| Compound | Space group | System | Theory | Remark | Result |
|---|---|---|---|---|---|
| orthorhombic MgPb | Pmma | (001) surface, 5.3 Å thick layer | MACE-MPA-0 (machine-learned potential) | - | specific surface energy 0.37 J/m^2 |
| Bi₂OS₂ | - | substitutional Si on the Bi site (Si_Bi) (4-fold site) in a sheet, 1/8 substitution | HSE03 | doubtful: the k-mesh, or the interpolation on it, may be too coarse | computed largest energy gap near the Fermi level 1.019 eV; net μ_spin per cell 1 Bohr magnetons; highest spin moment of any atom 0.137 Bohr magnetons |
| CdFe3O4 | Fmmm | - | DFT (PBE) | not the ground state | mean nearest-neighbour (NN) distance of cadmium for a coordination number of 4 2.343 Å |
| hexagonal indium bismuthide | P6₃/mmc | (10-10) surface, 10.8 Å thick layer | PBE+D3(BJ) | doubtful: it includes the strain energy of another functional's geometry | specific surface energy 0.57 J/m^2 |
| tetragonal WMoGe₂Si₂ | P4mm | neutral vacancy on the Mo sublattice (V_Mo), supercell of 24 atoms | LAK | - | density of states within about 0.4 eV of the Fermi energy 0.176 states/eV per atom |
| rhombohedral InGaNAs | R3m | (11-20) surface, 3.7 Å thick layer | DFT (PBE) | - | specific surface energy -0.05 J/m^2 |
| NaMoSO | R3m | (11-20) surface, 7.6 Å film | AM05 | doubtful: the cells may differ in a second way, such as a distortion that only some of them made, so their differences needn't come from the stated change | density of states within about 0.2 eV of the Fermi energy 0.352 states/eV per atom |
| tetragonal WGeSi | I4mm | (110) surface, 11.5 Å thick layer | rSCAN | - | work function φ 4.38 eV |
| tetragonal Pb₂HfTiO₆ | I4/m | - | mBJ | - | hole eff. mass (directional harmonic avg.) 0.697 m0 |
| HfTaNbC3 | I4mm | - | MACE-MPA-0 (machine-learned potential) | without LO-TO splitting | highest phonon wavenumber at q = 0 (without LO–TO splitting) 632 1/cm |
| α-gallium oxide | - | (0001) surface, 9.0 Å thick layer | DFT (PBEsol) | - | ionization potential (IP) 6.97 eV |
| Ta2NbN3 | Amm2 | O substituting for N (next to 4 Nb and 2 Ta), 1 in 15 | DFT (PBEsol) | - | density of states within about 0.4 eV of the Fermi energy 0.086 states/eV per atom |